DFT results

| crystal | symmetry | case | experiment | functional | remark | WF [eV] |
|---|---|---|---|---|---|---|
| La3IrNi2Sn3 | P-62m | (10-10) surface, 12.8 Å film | - | PBEsol | - | 2.8 |
| Hf₅In₃ | P4/mmm, no. 123 | (1 1 0) surface plane, slab thickness = 10.9 Å | - | r2SCAN+D3(BJ) | - | 4.0 |
| Cu₃SbTe₄ | I4̄2m, no. 121 | (1 0 0) surface plane, slab thickness = 12.1 Å | - | LDA | - | 5.0 |
| BaMg₂Au | Cmcm, no. 63 | (0 0 1) surface plane, slab thickness = 4.2 Å | - | r2SCAN+SOC | - | 3.0 |
| CoCu₅Al | R3m, no. 160 | (112̄0) surface plane, slab thickness = 6.4 Å | - | r2SCAN | - | 4.4 |
| Ni₃GeSi₂ | P2₁/m, no. 11 | (1 0 0) surface plane, slab thickness = 11.4 Å | - | r2SCAN | - | 4.8 |
| ZrCoZn | P6̄2m, no. 189 | (101̄0) surface plane, slab thickness = 11.7 Å | - | r2SCAN | - | 3.7 |
| AuSb₂S₂ | P2₁/m, no. 11 | two-dimensional (2D) nanosheet, number of layers: 1 | - | r2SCAN+rVV10 | - | 5.5 |
| Mn | P6₃/mmc, no. 194 | (0001) surface plane, slab thickness = 9.9 Å | Mn (I-43m): work function = 3.91 eV (thermionic) | vdW-DF2 | - | 4.9 |
| La₂CuSi | R3m, no. 160 | (112̄0) surface plane, slab thickness = 4.2 Å | - | r2SCAN | - | 2.8 |
| MgYCu₂ | Fm3̄m, no. 225 | (1 1 0) surface plane, slab thickness = 7.0 Å | - | r2SCAN | - | 3.2 |
| Ba₂InTe₄ | P2₁/m, no. 11 | (0 0 1) surface plane, slab thickness = 9.3 Å | - | r2SCAN | doubtful | 3.2 |
| CaCoSb₂ | P4/nmm, no. 129 | (1 0 0) surface plane, slab thickness = 8.5 Å | - | vdW-DF | doubtful | 3.7 |
| Ba2In2Bi2P | C2/m | (010) surface, 10.8 Å film | - | vdW-DF3-opt2 | - | 3.7 |
| TaVSi | P4/nmm | (100) surface, 12.3 Å film | - | r2SCAN+SOC | - | 4.4 |
| RuPdGa₂ | - | (110) thin film, thickness t ≈ 9 Å | - | HSE06 | doubtful | 4.8 |
| Ni₅Ge | Cmmm, no. 65 | (0 1 0) surface plane, slab thickness = 10.4 Å | - | r2SCAN | - | 4.9 |
| ZrNbCAs | P3̄m1, no. 164 | (112̄0) surface plane, slab thickness = 6.7 Å | - | r2SCAN | doubtful: the differences between the cells may be largely numerical noise or rounding | 4.0 |
| ZrCoSi | Pnma, no. 62 | (1 0 0) surface plane, slab thickness = 16.0 Å | - | HSE06 | - | 4.8 |
| AgCrTe2 | R-3m | (11-20) surface, 7.9 Å film | - | PBEsol | - | 4.8 |
| HfTiS₄ | - | Nb substitutional on Hf (Nb_Hf) in a sheet, 1/6 substitution | - | HSE06 | - | 5.7 |
| WCo₂Ni | I4̄m2, no. 119 | (1 0 0) surface plane, slab thickness = 5.3 Å | - | r2SCAN | doubtful | 4.6 |
| HfSn₂S₃Se₃ | - | neutral S vacancy (V_S) (next to 1 Hf and 2 Sn) in a sheet, calculated in a cell of 27 atoms | - | r2SCAN | - | 5.1 |
| AuAg | Pmma, no. 51 | (0 0 1) surface plane, slab thickness = 20.0 Å | - | HSE06 | doubtful | 4.8 |
| Ta₃Ge₂ | P4/mbm, no. 127 | (1 0 0) surface plane, slab thickness = 6.8 Å | - | optPBE-vdW | - | 4.6 |
| Ca₂PdH₄ | I4/mmm, no. 139 | (1 0 0) surface plane, slab thickness = 5.3 Å | - | r2SCAN | doubtful | 3.5 |
| CrGe₂ | Pnma, no. 62 | (0 0 1) surface plane, slab thickness = 16.3 Å | - | PBEsol | - | 3.9 |
| HfAl | - | (110) thin film, thickness t ≈ 12 Å | - | PBEsol | - | 3.3 |
| CaYPd4Al2 | P-6m2 | (11-20) surface, 6.5 Å film | - | r2SCAN+D3(BJ) | - | 3.7 |
| HfSnS₂Te₂ | P2/m, no. 10 | two-dimensional (2D) nanosheet, 2-layer | - | LDA | doubtful | 5.6 |
| Hf₅RuRh₄ | P4/mmm, no. 123 | (1 1 0) surface plane, slab thickness = 4.6 Å | - | r2SCAN | - | 3.9 |
| Sc₄FeTe | C2/c, no. 15 | (0 1 0) surface plane, slab thickness = 12.1 Å | - | r2SCAN | - | 3.2 |